We ran PBE+D3(BJ) on VSn2S3Se3 (P3m1) (under uniaxial strain of -1.2% in the [1-100] direction) and found that its density of states within about 0.2 eV of the Fermi level is 0.236 states/eV per atom, its spin polarisation near the Fermi level is 73.35 %, its largest spin moment on one atom is 1.226 μB, its energy relative to the unstrained cell is 0.963 meV/atom and its uniaxial stress, positive in tension is -1.214 GPa.
When CoCu2Ni (Cmmm) is calculated with GGA-PBEsol, the density of states within about 0.2 eV of the Fermi level is 1.256 states/eV per atom, the mean Fermi velocity is 2.343 10⁵ m/s, the spin polarisation near the Fermi level is -66.66 % and the largest spin moment on one atom is 1.643 μB.
When Ru5Pt3 (P-6m2) (under biaxial strain of +2% in the (0001) plane, other dimensions fixed) is calculated with vdW-DF-C09, the density of states within about 0.2 eV of the Fermi level is 1.193 states/eV per atom.
When InBNSb (P3m1) ((0001) biaxial strain, ε = +1.2%) is calculated with DFT-LDA, the density of states within about 0.2 eV of the Fermi level is 0.127 states/eV per atom, the energy relative to the unstrained cell is 3.241 meV/atom and the mean in-plane stress, positive in tension is 2.820 GPa.
When Pd3Au3Sn2 (Pmm2) ((001) biaxial strain, ε = -2.4%) is calculated with r2SCAN+rVV10, the density of states within about 0.2 eV of the Fermi level is 0.393 states/eV per atom.
When VMnAl2B2 (Amm2) is calculated with r2SCAN meta-GGA, the density of states within about 0.2 eV of the Fermi level is 0.277 states/eV per atom, the spin polarisation near the Fermi level is -20.16 % and the largest spin moment on one atom is 1.886 μB.
We ran GGA-PBEsol on Li3In (Pm-3m) and found that its density of states within about 0.2 eV of the Fermi level is 0.443 states/eV per atom and its mean Fermi velocity is 8.061 10⁵ m/s.
We ran DFT-LDA on CrTi3MoN5 (I4mm) (keeping the CrTi3ZrN5 lattice) and found that its density of states within about 0.2 eV of the Fermi level is 0.468 states/eV per atom, its spin polarisation near the Fermi level is -4.23 % and its largest spin moment on one atom is 2.324 μB.
When Ti2TaNbN4 (R3m) (-1.6% biaxial strain in the (0001) plane) is calculated with GGA-PBEsol, the density of states within about 0.2 eV of the Fermi level is 0.422 states/eV per atom, the energy relative to the unstrained cell is 7.460 meV/atom and the mean in-plane stress, positive in tension is -7.587 GPa.
We ran GGA-PBEsol on RuNi6Al (P4/mmm) (under uniaxial strain of +1.6% in the [110] direction) and found that its density of states within about 0.2 eV of the Fermi level is 1.198 states/eV per atom, its spin polarisation near the Fermi level is -14.26 % and its largest spin moment on one atom is 1.052 μB.
We ran GGA-PBE on ordered NiGe0.5Si0.5 (Pmn21) (under uniaxial strain of -1.2% in the [100] direction) and found that its density of states within about 0.2 eV of the Fermi level is 0.321 states/eV per atom, its energy relative to the unstrained cell is 0.426 meV/atom and its uniaxial stress, positive in tension is -0.843 GPa.
When PbSiGe6 (Amm2) (under uniaxial strain of -1.6% in the [010] direction) is calculated with SCAN (remark: doubtful: the k-mesh, or the interpolation on it, may be too coarse), the density of states within about 0.2 eV of the Fermi level is 0.061 states/eV per atom.
When ruthenium aluminide (P4/mmm) (keeping the RuNi lattice) is calculated with PW91, the density of states within about 0.2 eV of the Fermi level is 0.934 states/eV per atom and the mean Fermi velocity is 5.347 10⁵ m/s.
We ran GGA-PBEsol on manganese gallium nitride (Pm-3m) ((001) biaxial strain, ε = -0.8%) and found that its density of states within about 0.2 eV of the Fermi level is 0.658 states/eV per atom, its spin polarisation near the Fermi level is -27.07 %, its largest spin moment on one atom is 0.989 μB, its energy relative to the unstrained cell is 2.488 meV/atom and its mean in-plane stress, positive in tension is -4.840 GPa. In experiments on unstrained Mn3GaN (cubic, Pm-3m), the ordered moment is 2.34 μB (for Mn, 4.2 K).
When HfSnP2I2 (Pm) ((100) biaxial strain, ε = -2%) is calculated with PBE+D3(BJ), the density of states within about 0.2 eV of the Fermi level is 0.324 states/eV per atom, the energy relative to the unstrained cell is 5.449 meV/atom and the mean in-plane stress, positive in tension is -1.625 GPa.
When LaCuO3 (Pm-3m) (started as Pm-3m) is calculated with GGA-PBEsol, the density of states within about 0.2 eV of the Fermi level is 0.226 states/eV per atom and the energy relative to the R-3c structure is 22.07 meV/atom.
We ran PW91 on RuNi (R-3m) and found that its density of states within about 0.2 eV of the Fermi level is 1.424 states/eV per atom and its mean Fermi velocity is 3.507 10⁵ m/s.
We ran WC on MnFeAlAs (P21) (under uniaxial strain of +2% in the [100] direction) and found that its density of states within about 0.2 eV of the Fermi level is 0.598 states/eV per atom, its spin polarisation near the Fermi level is -58.75 % and its largest spin moment on one atom is 2.043 μB.
When cupric sulfide (P42/mmc) (external pressure of 5 GPa) is calculated with r2SCAN meta-GGA, the density of states within about 0.2 eV of the Fermi level is 0.375 states/eV per atom and the mean Fermi velocity is 6.446 10⁵ m/s.
We ran GGA-PBE on AgAl3 (P4/mmm) (keeping the CuAl3 lattice) and found that its density of states within about 0.2 eV of the Fermi level is 0.313 states/eV per atom and its mean Fermi velocity is 10.72 10⁵ m/s.
We ran r2SCAN meta-GGA on TiNb2TaC4 (P2/m) (+2.4% uniaxial strain along [010]) and found that its density of states within about 0.2 eV of the Fermi level is 0.341 states/eV per atom, its energy relative to the unstrained cell is 9.769 meV/atom and its uniaxial stress, positive in tension is 11.48 GPa.
When SbBN2 (P3m1) is calculated with GGA-PBE, the density of states within about 0.2 eV of the Fermi level is 0.267 states/eV per atom and the mean Fermi velocity is 3.735 10⁵ m/s.
We ran r2SCAN meta-GGA on Ag2CuSn (P21/m) ((010) biaxial strain, ε = -0.75%) and found that its density of states within about 0.2 eV of the Fermi level is 0.242 states/eV per atom, its energy relative to the unstrained cell is 0.761 meV/atom and its mean in-plane stress, positive in tension is -0.885 GPa.
We ran TPSS on Lu2RuFeSi2 (P-4m2) (keeping the Ce2RuFeSi2 lattice) and found that its density of states within about 0.2 eV of the Fermi level is 0.749 states/eV per atom.